Calculated properties

crystal	system	method	remark	Arrhenius activation energy of the reaction from the adsorbed state (400 °C) [eV]	log10 of the rate constant of the reaction from the adsorbed state in s⁻¹ (400 °C)	log10 of the reverse rate constant in s⁻¹ (400 °C)	log10 of the reaction probability per collision (400 °C)
amorphous HfO$_{2}$ surface bearing 6.7 OH groups per nm²	reaction O-H* + MoO2Cl2 → O-MoO2Cl* + HCl at a full inhibitor layer of bis(dimethylamino)dimethylsilane (bound by SiMe2(NMe2)2 + H* → SiC4H12N* + C2H7N; 1.7 per nm²), supercell area 1.19 nm², p$_{gas}$ = 10 Pa	transition-state theory on rev-vdW-DF2//r2SCAN+rVV10	not checked against measurements; a structure isn't fully relaxed; from a constrained structure, not a true saddle; one patch of a glass that a learned potential made; with estimated vibrations	0.74	7.7	12.5	-0.6